DFT results

Within HISS+SOC, the (010) surface of InGa4AlSb6 (space group Cm) (19.6 Å film) is found to have a calculated band gap of 1.2 eV.

HfPtGe (space group Pnma) was studied in mBEEF (remark: doubtful: it includes the strain energy of another functional's geometry), where its formation energy equals -1.0 eV/atom.

Bromine-site iodine (site 2 of 2) in Te<sub>2</sub>Br (ditellurium bromide) (space group Pnma, #62) (substitution level 1/16) was studied in r2SCAN+D3(BJ), where its lattice constant a equals 15.36 Å, its lattice constant b equals 4.028 Å, its lattice constant c equals 13.12 Å, its mean distance from the doped site to its 2 nearest neighbours equals 3.076 Å and its change in volume per atom equals 0.754 %.

H substituting for O (site 1 of 6) in TaNbO5 (space group C2) (1 in 20) was studied in DFT (PBEsol), where its substitution energy equals 4.8 eV.